oxygen vacancy with an added fluorine atom near the interface of Al2O3 deposited on GaN(0001), 1.1 Å inside the a-Al2O3 layer, measured from interface 1 with the Ga-face (0001) of GaN; DFT-r2SCAN (remark: one site in one model; includes a wider rearrangement of the stack; not checked against measurements); binding energy of F referenced to interstitial F (5.2 Å into the amorphous Al2O3), Fermi energy at the CBM of GaN, positive = bound 0.65 eV